Task: estimate the DFT-r2SCAN result for tetragonal MgGaTi6N8 (P4mm, #99) (ISPIN = 1).
Answer: density ρ 5.38 g/cm^3, cohesive energy 6.05 eV/atom and N(EF) 0.301 per eV per atom

Q: What does r²SCAN+U give for tetragonal Ni2CrO5 (I41/amd, #141)?
A: The density ρ is 4.47 g/cm^3 and the energy relative to the most stable decomposition products is 73 meV atom⁻¹.

Q: What does DFT-r2SCAN give for hexagonal HfAlC (P63/mmc, #194)?
A: The density ρ is 8.49 g/cm^3, the energy relative to the most stable decomposition products is 150 meV atom⁻¹, the cohesive energy is 6.45 eV/atom and the N(EF) is 0.25 per eV per atom.

Task: estimate the DFT-r2SCAN result for monoclinic LaCuZrN2 (Pm, #6).
Answer: density ρ 7.56 g/cm^3, energy relative to the most stable decomposition products 59 meV atom⁻¹, cohesive energy 5.97 eV/atom and N(EF) 0.28 per eV per atom

Q: What does DFT-r2SCAN give for RbNdTa2O6 (P-1)?
A: The density ρ is 6.88 g/cm^3, the energy relative to the most stable decomposition products is 80 meV atom⁻¹ and the N(EF) is 0.13 per eV per atom.

Task: estimate the r²SCAN+rVV10 result for monoclinic FeGeTe3 (Cc, #9).
Answer: density ρ 5.59 g/cm^3, energy relative to the most stable decomposition products 108 meV atom⁻¹ and cohesive energy 3.28 eV/atom

Q: What does DFT-r2SCAN give for monoclinic CaFeC2 (Cc, #9)?
A: The density ρ is 3.89 g/cm^3 and the cohesive energy is 5.54 eV/atom.

Task: estimate the DFT-r2SCAN result for tetragonal FeCoIrPt (P42/mmc, #131).
Answer: density ρ 15.64 g/cm^3, energy relative to the most stable decomposition products 46 meV atom⁻¹, cohesive energy 5.71 eV/atom and N(EF) 0.46 per eV per atom

Task: estimate the DFT-r2SCAN result for Rh2Si3Bi (R-3m).
Answer: density ρ 7.67 g/cm^3, energy relative to the most stable decomposition products 371 meV atom⁻¹, cohesive energy 4.73 eV/atom and N(EF) 0.37 per eV per atom

Task: estimate the r²SCAN+rVV10 result for monoclinic GeIr2O7 (P21/c, #14).
Answer: density ρ 9.38 g/cm^3, energy relative to the most stable decomposition products 60 meV atom⁻¹, cohesive energy 5.03 eV/atom and N(EF) 0.31 per eV per atom

Task: estimate the DFT-r2SCAN result for orthorhombic Mg2NbN3 (Imm2, #44).
Answer: density ρ 4.82 g/cm^3, energy relative to the most stable decomposition products 22 meV atom⁻¹ and cohesive energy 5.26 eV/atom

Task: estimate the DFT-r2SCAN result for CoScO3 perovskite.
Answer: density ρ 5.47 g/cm^3, energy relative to the most stable decomposition products 31 meV atom⁻¹ and cohesive energy 6.02 eV/atom

Task: estimate the DFT-r2SCAN result for triclinic Zn3MnVN4 (P1, #1).
Answer: density ρ 5.68 g/cm^3, energy relative to the most stable decomposition products 66 meV atom⁻¹, cohesive energy 3.96 eV/atom and N(EF) 0.09 per eV per atom

Q: What does r²SCAN+U give for orthorhombic Cu3MgGe4O12 (Pmma, #51)?
A: The density ρ is 4.86 g/cm^3 and the energy relative to the most stable decomposition products is 37 meV atom⁻¹.

Task: estimate the DFT-r2SCAN result for orthorhombic Ir2OsO6 (Pnnm, #58).
Answer: density ρ 11.65 g/cm^3, energy relative to the most stable decomposition products 12 meV atom⁻¹, cohesive energy 5.38 eV/atom and N(EF) 0.38 per eV per atom

In experiments on GeTeS (α), the density is 5.1 g/cm³.
Q: What does DFT-r2SCAN give for monoclinic GeTeS (P21/c, #14)?
A: The density ρ is 4.10 g/cm^3, the energy relative to the most stable decomposition products is -8 meV atom⁻¹ and the cohesive energy is 3.27 eV/atom.